DFT results

formula, space group, system, method, remark, result
gaseous SiF3(PMe3), -, name: trifluoro(trimethylphosphine)silicon, ωB97M-V//ωB97X-D3(BJ), not checked against measurements, adiabatic electron affinity (the anion is in loosely held pieces) 2.30 eV
cubic tantalum metal (Ta), "Im-3m, cubic", "vacancy-mediated jump of one Hf solute atom into an adjacent vacant Ta site, d = 2.86 Å, Δ(x, y, z) = (0.5, 0.5, 0.5) in fractional coordinates", RPBE + a wind-force scattering model, the same calculation in r2SCAN missed its lab check; its sign is often wrong in transition metals, "electron-wind coefficient K, the wind's effective charge times the resistivity (negative if pushed along the electron flow) (current along the jump) 66 μΩ cm"
Lu-doped monoclinic HfO₂ (P21/c) with Lu on 12.5% of cation sites and charge-compensating vacancies on 3.12% of O sites, -, "0 GPa, Hf₂₈Lu₄O₆₂ quasirandom supercell, single configuration", r2SCAN+rVV10, not checked against measurements, energy relative to the polar Pca21 phase -26.0 meV per formula unit
amorphous In-Ga-Zn oxide (In:Ga:Zn = 2:1:1), -, "O atom (bonded to 3 In and 1 Zn at 1.96 to 2.32 Å), defect-free, quenched sample 6", r2SCAN with semicore states, such values missed their lab check; a learned potential made the glass, quadrupole coupling C_Q of ¹⁷O 2.29 MHz
amorphous Si3N4 with 4.3 NH2 and 4.3 NH per nm², -, "reaction [C8H17O3P]H* + RuO4 → [C8H17O3P]ORuO2(OH)* at a full inhibitor layer of octylphosphonic acid (bound by OctPO3H2 + NH2* → PC8H18O3* + NH3; 4.3 per nm²), less one molecule per cell,, 1.16 nm² cell", optB88-vdW//r2SCAN+rVV10, not checked against measurements; its edge-sharing tetrahedra may be unusually reactive; one patch of a glass that a learned potential made; the reference layer relaxed to a lower form; the slab has a lower form, reaction energy (from the separated reactants to the adsorbed products) -1.04 eV
monoclinic IGZO (InGaZnO₄), "P2/m, monoclinic", "Si substitutional on Ga complexed with the In vacancy, Ga and Zn ordered in rows, charge -1, spin 1/2, on the In site with 6 O at a mean 2.19 Å, about C1 symmetry, nucleus: O with 1 Zn at 2.02 Å and 2 In at 2.24 Å, with the most spin", r2SCAN on HSE06 geometries, -, quadrupole coupling eQVzz/h of ¹⁷O -12.2 MHz; net spin on the atom (in its Voronoi cell) 0.798 electrons
vacant O site near the interface of SiO₂ on the (001) surface of Si₀.₅Ge₀.₅ strained to Si, -, "z = 0.7 Å into a-SiO₂ (z = 0 at interface 2), bonding neighbors: 2 Si", DFT-HSE06, one site in one model; the carrier is trapped on other atoms nearby, "net spin moment (charge state -1) 1 μB; shortest distance across the vacancy, Si-Si (charge state -1) 4.09 Å; largest Hirshfeld spin of one atom, on Ge (charge state -1) 0.36 μB"
the reaction CH3NH2* → CH3* + NH2* on Ni/Si-terminated NiSi(010) (axes b < a < c), -, -, rev-vdW-DF2, this method missed its lab check, activation barrier from the adsorbed reactant 1.96 eV; energy of the transition state relative to the gas-phase reactant 0.53 eV
F + Mg system (two neutral atoms in free space), -, "lowest-energy state found, with respect to the isolated atoms", scalar-relativistic CCSD(T), not checked against measurements, interaction energy (0.4 Å apart) 540.8 eV; interaction energy (0.45 Å apart) 388.4 eV; interaction energy (0.5 Å apart) 285.7 eV; interaction energy (0.6 Å apart) 166.3 eV; interaction energy (0.7 Å apart) 106.8 eV; interaction energy (0.8 Å apart) 73.52 eV
dissociative attachment process e + MgI(NH₂) → I⁻ + Mg(NH₂) in the gas phase, -, -, CCSD(T)//ωB97X-D3(BJ), not checked against measurements, thermochemical threshold energy at 0 K 0.55 eV
Cd + Xe system (two neutral atoms in free space), -, "lowest-energy state found, with respect to the isolated atoms", scalar-relativistic ωB97M-V, not checked against measurements, interaction energy (2.4 Å apart) 2.365 eV; interaction energy (2.6 Å apart) 1.354 eV; interaction energy (2.8 Å apart) 0.773 eV; interaction energy (3 Å apart) 0.430 eV; interaction energy (3.25 Å apart) 0.192 eV; interaction energy (3.5 Å apart) 0.071 eV
dissociation of C₃F₃⁻ into CFCCF⁻ and F in the gas phase, -, parent molecule: trifluoropropargyl radical, ωB97M-V//ωB97X-D3(BJ), not checked against measurements, dissociation energy at 0 K 5.15 eV
bare W(110), -, "reaction Mo(cht)(CO)3 → C10H7MoO3* + H* (by C-H scission; Mo(cht)(CO)3 = tricarbonyl(cycloheptatriene)molybdenum), 1.13 nm² cell", RPBE//r2SCAN+rVV10, not checked against measurements, "reaction energy (from the separated reactants to the adsorbed products, with the surface annealed) -3.22 eV"
gaseous Htfac, -, name: trifluoroacetylacetone (enol), ωB97X-D3(BJ), -, zero-point energy 2.747 eV
α-PbO2-type TiO2 with 4 Al for Ti and 4 Ta for Ti in 8 formula units, -, "lowest arrangement found, stress-free", r2SCAN+rVV10, this method missed its lab check; these methods wrongly put other TiO2 phases below rutile; the α-PbO2-type cell's phonons weren't tested, energy relative to the rutile phase -94.4 meV per formula unit
gas-phase reaction Si(CH3)3(OCH(CH2N(CH3)2)(CH3)) → Si(CH3)3(OCH(CH2NCH3)(CH3)) + CH3, -, -, optB88-vdW//PBE0-D3(BJ), not checked against measurements, reaction enthalpy at 298 K 309.4 kJ/mol